Computed values

[DFT-r2SCAN] Re2Tc5Os2Ge (Amm2): volume = 14.2 A^3/atom
[DFT-r2SCAN] BaMoS3 (P-1): E_f = -1.47 eV/atom
[DFT-r2SCAN] IrSiO4 (P2_1): D_calc = 6.99 g/cm^3, energy above the convex hull of competing phases = 92 meV atom⁻¹, crystal binding energy relative to isolated atoms = 5.75 eV/atom, total DOS at the Fermi energy = 0.25 per eV per atom
[DFT-r2SCAN] Y2In3N5 (R-3m): E_f = -0.74 eV/atom